First-principles data

Task: estimate the r²SCAN+rVV10 result for Ba2BrSn [C2/m].
Answer: states at the Fermi level 0.078 per eV per atom

Task: estimate the DFT (r2SCAN) result for CrHfIr2 [P4/mmm].
Answer: states at the Fermi level 0.44 per eV per atom

Q: What does DFT (r2SCAN) give for CuAg4 [C2/m]?
A: The states at the Fermi level is 0.27 per eV per atom.

Task: estimate the DFT (r2SCAN) result for CuLaPd4Zn2 [R-3m].
Answer: states at the Fermi level 0.43 per eV per atom

Q: What does DFT (r2SCAN) give for SrIrPdGe2 [P4/nmm]?
A: The states at the Fermi level is 0.54 per eV per atom.

Q: What does DFT (r2SCAN) give for CoFePtTa [Pmmm]?
A: The states at the Fermi level is 0.29 per eV per atom.

Q: What does DFT (r2SCAN) give for Pd3B [Pnma]?
A: The states at the Fermi level is 0.36 per eV per atom.

Task: estimate the DFT (r2SCAN) result for LaIrZn2 [R3m].
Answer: states at the Fermi level 0.62 per eV per atom

Q: What does DFT (r2SCAN) give for ordered Ba0.3Sr0.7 [Amm2]?
A: The states at the Fermi level is 0.52 per eV per atom.

Q: What does DFT (r2SCAN) give for Ir2La3Si3 [Cmcm]?
A: The states at the Fermi level is 0.66 per eV per atom.

Task: estimate the DFT (r2SCAN) result for P3Rh5Sr [Cmcm].
Answer: states at the Fermi level 0.32 per eV per atom

Task: estimate the DFT (r2SCAN) result for Au4Cu4Pt [I4/mmm].
Answer: states at the Fermi level 0.24 per eV per atom

Q: What does DFT (r2SCAN) give for VPd4Au [Pmmm]?
A: The states at the Fermi level is 0.59 per eV per atom.

Q: What does DFT (r2SCAN) give for NbVRh2 [P4/mmm]?
A: The states at the Fermi level is 0.76 per eV per atom.

Q: What does DFT (r2SCAN) give for YbAg3Al2 [Cmmm]?
A: The states at the Fermi level is 0.57 per eV per atom.

Task: estimate the DFT (r2SCAN) result for Nb2Ru3Zn2 [C2/m].
Answer: states at the Fermi level 0.49 per eV per atom

Q: What does DFT (r2SCAN) give for Al2Au2Cu5 [C2/m]?
A: The states at the Fermi level is 0.28 per eV per atom.

Q: What does DFT (r2SCAN) give for CoIn2La6Rh [P-1]?
A: The states at the Fermi level is 0.86 per eV per atom.

Task: estimate the DFT (r2SCAN) result for MnSn3 [Cmce].
Answer: states at the Fermi level 0.48 per eV per atom

Q: What does DFT (r2SCAN) give for HfNiRhIn [F-43m]?
A: The states at the Fermi level is 0.44 per eV per atom.

Q: What does DFT (r2SCAN) give for Ce2In3Ru2 [Pnma]?
A: The states at the Fermi level is 0.48 per eV per atom.

Task: estimate the DFT (r2SCAN) result for CuSc3Se [Cmcm].
Answer: states at the Fermi level 0.57 per eV per atom

Q: What does DFT (r2SCAN) give for Sc2RhSi3 [P63/mmc]?
A: The states at the Fermi level is 0.29 per eV per atom.

Task: estimate the DFT (r2SCAN) result for IrRh5 [P4/mmm].
Answer: states at the Fermi level 1.18 per eV per atom